Simulation summary

Crystal  System  Method  Remark  Mean radius R_1 of the first coordination shell of Si [angstrom]  Deviation of the silicon position from the ideal site [angstrom]  Average distance from the original host atom to its nearest neighbors before substitution [angstrom]
cubic BN (F-43m) doped with Si on 6.25% of the B sites (5.3×10²¹ cm⁻³)  periodic array of neutral dopants, at the undoped r2SCAN lattice, site symmetry -43m  DFT (r2SCAN)  not checked against measurements  1.685  0.00  1.563